DFT results

DD-RSH-CAM gives interstitial Ru in ferroelectric LiTaO3 (space group R3c) a nearest-neighbour Ru–O distance, charge state +6 of 1.85 Å, a nearest-neighbour Ru–O distance, charge state +5 of 1.91 Å, a nearest-neighbour Ru–O distance, charge state +4 of 1.94 Å, a nearest-neighbour Ru–O distance, charge state +3 of 1.98 Å, a nearest-neighbour Ru–O distance, charge state +2 of 2.06 Å and a nearest-neighbour Ru–O distance, charge state 0 of 2.05 Å.
r2SCAN meta-GGA gives Ru_Ti in O6Pb2TiZr (space group R3m, rhombohedral) a nearest-neighbour Ru–O distance, charge state +4 of 1.85 Å, a displacement of Ru from the lattice site in charge state +4 of 0.11 Å, a nearest-neighbour Ru–O distance, charge state +3 of 1.84 Å, a displacement of Ru from the lattice site in charge state +3 of 0.09 Å, a nearest-neighbour Ru–O distance, charge state +2 of 1.87 Å and a displacement of Ru from the lattice site in charge state +2 of 0.08 Å.
r2SCAN meta-GGA gives Ru_i in α-quartz GeO2 a nearest-neighbour Ru–O distance, charge state +5 of 1.83 Å, a nearest-neighbour Ru–O distance, charge state +2 of 2.06 Å, a nearest-neighbour Ru–O distance, charge state +1 of 1.98 Å and a nearest-neighbour Ru–O distance, charge state 0 of 2.09 Å.
r2SCAN meta-GGA predicts that Ru_Ti in anatase O2Ti has a nearest-neighbour Ru–O distance, charge state 0 of 1.95 Å, a displacement of Ru from the lattice site in charge state 0 of 0.00 Å, a nearest-neighbour Ru–O distance, charge state -1 of 1.97 Å, a displacement of Ru from the lattice site in charge state -1 of 0.05 Å, a nearest-neighbour Ru–O distance, charge state -2 of 2.00 Å and a displacement of Ru from the lattice site in charge state -2 of 0.16 Å.